First-principles data

GGA-PBEsol run on tantalum silicide Ta₇Si (I4/mmm) finished: cell volume per atom = 17 Å3/atom
r²SCAN run on lutetium copper lead selenide LuCuPbSe₃ (Cmcm) finished: cell volume per atom = 24 Å3/atom
GGA-PBEsol run on Li₆VSbO₈ (P2) finished: cell volume per atom = 9 Å3/atom
PET-OMAD-S (machine-learned potential) run on indium vanadium selenide InVSe₂ (P6̄m2) finished: cell volume per atom = 21 Å3/atom
GGA-PBEsol run on manganese chromium tungsten oxide MnCr₂WO₈ (Cmmm) (remark: not the ground state) finished: cell volume per atom = 10 Å3/atom
r2SCAN+rVV10 run on Ge₂SbTeSe₂ (Pm) finished: cell volume per atom = 27 Å3/atom
PET-OMat-S (machine-learned potential) run on Fe5Co3Pd2 (P4/mmm) finished: cell volume per atom = 12 Å3/atom
r²SCAN run on SmNi2Sb2 (P4/nmm) (remark: not the ground state) finished: cell volume per atom = 20 Å3/atom
r²SCAN run on RbSrSb (P4/nmm) finished: cell volume per atom = 46 Å3/atom
SevenNet-l3i5+D3(BJ) (machine-learned potential) run on YGe₂NbO₆ (Amm2) finished: cell volume per atom = 16 Å3/atom
HSE run on potassium rubidium gold bromide KRb₅Au₂Br₄ (C2/m) finished: cell volume per atom = 43 Å3/atom
rVV10 run on IrIBr₂ (C2) finished: cell volume per atom = 30 Å3/atom
PET-MAD-S 1.6 (machine-learned potential) run on Ca-Ag-Ga compound CaAgGa₃ (Fmm2) finished: cell volume per atom = 20 Å3/atom
r²SCAN run on magnesium zinc fluoride MgZnF₂ (R3̄m) finished: cell volume per atom = 16 Å3/atom
GGA-PBEsol run on Cs₂RbKCd₄P₄ (C2/m) finished: cell volume per atom = 30 Å3/atom
rVV10 run on Hf₃S₂Se₃Te (Cm) finished: cell volume per atom = 26 Å3/atom
r²SCAN run on Ru-Cu-Pt-Al compound Ru₂Cu₃Pt₅Al₄ (Amm2) finished: cell volume per atom = 14 Å3/atom
r²SCAN run on ScRu2Bi (Fm-3m) finished: cell volume per atom = 17 Å3/atom
r²SCAN run on Au-In-Bi compound Au₆InBi₅ (R32) finished: cell volume per atom = 25 Å3/atom
rev-vdW-DF2 run on titanium platinum selenide TiPt₃Se₈ (P2/m) finished: cell volume per atom = 21 Å3/atom
GGA-PBEsol run on vanadium palladium carbide V₂Pd₂C (R3̄m) finished: cell volume per atom = 12 Å3/atom
HSE run on In₃NAsSb (Cm) finished: cell volume per atom = 26 Å3/atom
PET-OMAD-S (machine-learned potential) run on ScZr2Co (Pnma) finished: cell volume per atom = 19 Å3/atom
MS-PBEl run on zirconium gold nitride Zr₃AuN (Pm3̄m) finished: cell volume per atom = 18 Å3/atom
GGA-PBEsol run on scandium gold tin sulfide ScAuSnS₄ (Imma) finished: cell volume per atom = 21 Å3/atom
r2SCAN+D3(BJ)-ATM run on YLuInSc₃Pd₆ (Imm2) finished: cell volume per atom = 18 Å3/atom
r²SCAN run on Cd2HgMgTe4 (P1) finished: cell volume per atom = 35 Å3/atom
SevenNet-0 (machine-learned potential) run on cesium rubidium scandium fluoride CsRb₂ScF₆ (Fm3̄m) finished: cell volume per atom = 23 Å3/atom
EAM (force field) run on Ta-Mo compound Ta₃Mo (Pmma) finished: cell volume per atom = 17 Å3/atom
PET-OMat-S (machine-learned potential) run on Co-Cu-Au-In compound Co₃CuAu₄In₄ (P2/m) finished: cell volume per atom = 19 Å3/atom
GGA-PBEsol run on W-Pt compound W₃Pt (Pm3̄n) finished: cell volume per atom = 16 Å3/atom
HISS run on BaSr₂FeSn₂O₉ (P3̄m1) finished: cell volume per atom = 13 Å3/atom